Computed values

* 3C-SiC (space group F-43m) doped with 1.5×10²¹ cm⁻³ Ge occupying 3.12% of the C sites, periodically doped with neutral impurities, r2SCAN cell parameters from before doping, excluding SOC: LAK on r2SCAN geometries (remark: not checked against measurements) theoretical host bandgap before doping 2.134 eV, theoretical Eg between filled and empty bands (doped supercell, sampled k-points) 1.350 eV
* InGaZnO4 (R3m) with Zr on 25% of the In sites (3.1×10²¹ cm⁻³), crystal with Ga and Zn in separate layers, periodic array of neutral dopants, at the undoped r2SCAN lattice, no spin-orbit coupling: r2SCAN (remark: not checked against measurements) theoretical host bandgap before doping 1.748 eV
* SiGe (F-43m) with Al on 0.926% of the Ge sites (2.2×10²⁰ cm⁻³), ordered alloy, periodic array of neutral dopants, at the undoped r2SCAN lattice, no spin-orbit coupling: TASK on r2SCAN geometries (remark: not checked against measurements) theoretical host bandgap before doping 1.105 eV
* InGaZnO4 (R3m) with Nb on 25% of the In sites (3.1×10²¹ cm⁻³), crystal with Ga and Zn in separate layers, periodic array of neutral dopants, at the undoped r2SCAN lattice, site symmetry 3m, no spin-orbit coupling: r2SCAN (remark: not checked against measurements) theoretical host bandgap before doping 1.748 eV
* GaAs (F-43m) with C on 3.7% of the As sites (8.1×10²⁰ cm⁻³), periodic array of neutral dopants, at the undoped r2SCAN lattice, no spin-orbit coupling: r2SCAN (remark: not checked against measurements) theoretical host bandgap before doping 0.926 eV
* V-doped 2H-MoSe2 (P63/mmc) with 2% of Mo sites substituted (3.2×10²⁰ cm⁻³), bulk layered material, ordered neutral dopants, lattice constants fixed at pristine r2SCAN+rVV10 values, SOC neglected: r2SCAN on r2SCAN+rVV10 geometries (remark: not checked against measurements) theoretical host bandgap before doping 0.998 eV
* Cd-doped GaN (P63mc, 2.78% of Ga sites substituted, 1.2×10²¹ cm⁻³), periodically doped with neutral impurities, r2SCAN cell parameters from before doping, excluding SOC: HSE06 on r2SCAN geometries (remark: not checked against measurements) theoretical host bandgap before doping 3.199 eV
* chlorine-doped SnO2 (space group P42/mnm) with 3.12% of the oxygen substituted (1.7×10²¹ dopant atoms/cm³), ordered uncharged dopants of point symmetry mm2, r2SCAN-optimized lattice of the undoped material, spin-orbit effects ignored: HSE06 on r2SCAN geometries (remark: not checked against measurements) theoretical host bandgap before doping 2.827 eV